{"compound": "Hf3Pb2CaO9", "space_group": "No. 65", "method": "DSH", "theoretical minimum direct band gap [eV]": 5.016}
{"compound": "C10H4Br2N4S4", "space_group": "No. 14", "system": "external pressure of 2 GPa", "method": "DFT (LDA)", "theoretical minimum direct band gap [eV]": 1.215}
{"compound": "MgCl2", "system": "two-dimensional crystal, biaxial in-plane strain ε = +1%", "method": "evGW0@r²SCAN", "remark": "doubtful", "theoretical minimum direct band gap [eV]": 10.28}
{"compound": "SnSSe", "space_group": "No. 186", "system": "biaxially strained by +3% in the (0001) plane, cell otherwise fixed", "method": "GW (G0W0 from PBE)", "theoretical minimum direct band gap [eV]": 1.552}
{"compound": "C8H12N4", "space_group": "No. 2", "method": "DFT (LDA)", "theoretical minimum direct band gap [eV]": 2.952}
{"compound": "C2H6S2", "space_group": "No. 19", "system": "under +3% shear between [100] and [010]", "method": "r²SCAN+D3(BJ)-ATM", "theoretical minimum direct band gap [eV]": 4.556}
{"compound": "AlYO3 perovskite", "method": "DFT-PBEsol", "theoretical minimum direct band gap [eV]": 5.719}
{"compound": "ZnInI3", "space_group": "No. 12", "method": "GW (G0W0 from r²SCAN)", "theoretical minimum direct band gap [eV]": 4.129, "median of the optical transition energies [eV]": 6.739}
{"compound": "Sn4Se3Te", "system": "two-dimensional crystal, biaxial in-plane strain ε = +2.25%", "method": "HSE12s", "theoretical minimum direct band gap [eV]": 1.595, "harmonic average of the effective mass of holes over crystal directions [m_0]": 0.268}
{"compound": "PtSeO4", "space_group": "No. 63", "method": "GW (G0W0 from r²SCAN)", "theoretical minimum direct band gap [eV]": 1.290}
{"compound": "Ag4Si2TeSe5", "space_group": "No. 8", "method": "hybrid DFT (HSE06)", "theoretical minimum direct band gap [eV]": 0.830}
{"compound": "BeS", "space_group": "No. 164", "method": "rev-vdW-DF2", "theoretical minimum direct band gap [eV]": 4.696}
{"compound": "Al3BP4", "space_group": "No. 38", "method": "WC", "theoretical minimum direct band gap [eV]": 0.925}
{"compound": "β-Al2TiO5", "space_group": "Cmcm", "method": "DFT (r2SCAN)", "theoretical minimum direct band gap [eV]": 3.704}
{"compound": "TaLaBa2O6", "space_group": "No. 148", "method": "BLYP", "theoretical minimum direct band gap [eV]": 3.710}
{"compound": "CrBaO4", "space_group": "No. 88", "system": "under uniaxial strain of -1.5% in the [100] direction, other dimensions fixed", "method": "hybrid DFT (HSE06)", "theoretical minimum direct band gap [eV]": 3.959, "experimental value": "unstrained CrBaO4 (Pnma): band gap 2.63 eV"}
{"compound": "Zn4Te2SSe", "space_group": "No. 8", "method": "hybrid DFT (HSE06)", "theoretical minimum direct band gap [eV]": 1.922, "harmonic average of the effective mass of holes over crystal directions [m_0]": 0.370}
{"compound": "Ta2Na2Se3S", "space_group": "No. 156", "method": "GLLB-SC", "theoretical minimum direct band gap [eV]": 1.466}
{"compound": "Li2SrO2", "space_group": "No. 141", "method": "GW (G0W0 from PBEsol)", "theoretical minimum direct band gap [eV]": 4.823}
{"compound": "HgCd4Se2Te3", "space_group": "No. 160", "system": "under uniaxial strain of +3.6% in the [11-20] direction, other dimensions fixed", "method": "hybrid DFT (HSE06)", "theoretical minimum direct band gap [eV]": 0.625, "elastic strain energy [meV per atom]": 8.066, "axial stress under uniaxial loading (tensile positive) [GPa]": 2.321}
{"compound": "SnZnCu2STe3", "space_group": "No. 8", "method": "hybrid DFT (HSE06)", "remark": "doubtful", "theoretical minimum direct band gap [eV]": 0.632}
{"compound": "C4O2Se4", "space_group": "No. 14", "system": "external pressure of 1.5 GPa", "method": "DD-RSH-CAM+SOC", "theoretical minimum direct band gap [eV]": 4.296}
{"compound": "theta-Al2O3", "system": "under +3.38% shear between [100] and [010]", "method": "DD-r²SCANH", "theoretical minimum direct band gap [eV]": 8.742, "experimental value": "unstrained Al2O3 (sapphire, R-3c): band gap 9.25 eV"}
{"compound": "zinc-blende AlSb", "method": "PBEsol+D3(BJ)", "theoretical minimum direct band gap [eV]": 1.375, "experimental value": "smallest direct gap 2.22 eV (300 K)"}